DFT results

According to r2SCAN-D4//ωB97X-D3(BJ), the gas-phase dissociative electron attachment e⁻ + Te(vinyl)Cl → Te(vinyl) + Cl⁻ (remark: not checked against measurements) has a 0 K thermochemical threshold energy of -0.97 eV.
According to PBE0-D3(BJ)//ωB97X-D3(BJ), the gas-phase dissociative electron attachment e⁻ + 4-MeC6H4NH2 → C7H7⁻ (SMILES Cc1cc[c]cc1) + NH2 (parent molecule: 4-methylaniline) (remark: not checked against measurements) has a 0 K thermochemical threshold energy of 3.53 eV.
At the LAK level, LuPd₃ (Pm3̄m) (r2SCAN-relaxed structure) shows a mean Fermi velocity vF of 7.94 ×10⁵ m/s.
At the transition-state theory on r2SCAN+rVV10 level, one Ne atom in vitreous AlN (at the bottleneck of one cell, in a ring of 4 Al and 4 N atoms, centered 1.85 Å from the nearest atom of the unperturbed glass, shortest contact Ne–Al 1.99 Å) (remark: not checked against measurements; a learned potential made the glass; bonds of the glass change; uncertain by an order of magnitude or more; a real film may be far more permeable) shows a common logarithm of that cell's permeation coefficient in mol/(m s Pa) for a dilute gas at 25 °C of -82.8, a common logarithm of that cell's permeation coefficient in mol/(m s Pa) for a dilute gas at 200 °C of -57.5 and a common logarithm of that cell's permeation coefficient in mol/(m s Pa) for a dilute gas at 400 °C of -44.7.
According to DD-r2SCAN, C on O's site next to interstitial F in alpha-quartz SiO2 (P3221) (in its lowest form at each charge) (remark: not checked against measurements) has a (+1/0) level relative to the valence band maximum of 3.89 eV, a pressure coefficient of ε(+1/0) − EV of 40 meV/GPa and a pressure coefficient of the depth of the (+1/0) charge transition level below the conduction band edge of 89 meV/GPa.
At the RPBE ΔSCF on r2SCAN+rVV10 geometries level, a Cl atom (bonded to Zr; one of 2 alike) of intact adsorbed ZrCl4 on Ir(111), with a quarter layer of O in fcc hollows (2×2) (coverage 0.98 per nm²) (remark: its lab check passed, but had no case like this) shows a Cl 2p3/2 BE (vs. EF, one-point calibration to experiment) of 197.94 eV.
According to B2GP-PLYP-D3(BJ)//ωB97X-D3(BJ), gaseous MoCl4(NH2)⁻ (triplet, anion of: amidotetrachloromolybdenum) (remark: the singlet is spin-contaminated, so the true gap is probably about twice this) has an Eel(S = 0) − Eel(S = 1) of 0.38 eV.
According to LAK, an O vacancy in a stack of amorphous HfO2 between W(110) electrodes with 6.2 more O per nm² (1.5 Å from the electrode's outer plane at interface 1, at a site bonded to 1 Hf + 2 W, 8.8×10¹³ per cm²) (remark: one site in one model; only its sign was checked against measurements) has an electron injection barrier shift (positive = EWF increase) of -0.02 eV.
According to r2SCAN+rVV10, wurtzite Al0.67Sc0.33N with Lu on 8.33% of the cation sites (stress-free, one quasi-random Al28Sc16Lu4N48 cell, uniform polarization reversal through the layered hexagonal structure) has an average volume per cation in the transition-state structure of 22.88 Å³, an axial ratio c/a at the transition state of 1.272 and a computed band gap (at the transition state) of 1.68 eV.
According to r2SCAN ΔSCF on r2SCAN+rVV10 geometries, a Hf atom (bonded to 4 I, and to 2 O of the surface) of intact adsorbed HfI4 on Mo(110) slab with a p(2×1) array of O adatoms in threefold-coordinated hollows (½ monolayer) (adsorbate coverage of 0.89 per nm²) (remark: its lab check passed, but had no case like this; its calibration, in a metal, may not carry over; less sure for a transition metal in a compound) has a Hf 4f7/2 BE (vs. EF, one-point calibration to experiment) of 16.13 eV.
At the r2SCAN+rVV10 level, the reaction Si-C + NH3 → Si-NH2 + H-C of one molecule with one Si-C bond in amorphous silicon oxycarbide with 9% C and no H (modelled as Si42C10O64) (at one 1.94 Å bond picked for a low transition state, with the attacked Si bonded to 3 O and 1 C, and the leaving C to 4 Si at angles of 106°, 110° and 114° to the bond) (remark: the glass is a bond-switching model) shows a zero-point energy correction to the pre-reaction complex energy (relative to the free gas and the empty glass) of 0.14 eV, a ZPE(TS) − ZPE(free gas) − ZPE(empty glass) of 0.06 eV and a zero-point energy correction to the reaction energy (relative to the free gas and the empty glass) of 0.11 eV.
According to B2GP-PLYP-D3(BJ)//ωB97X-D3(BJ), the reaction MoF₃Cl₂(g) + e⁻ → MoF₃Cl⁺(g) + Cl⁻(g) + e⁻ (remark: not checked against measurements) has a 0 K thermochemical threshold energy of 8.22 eV.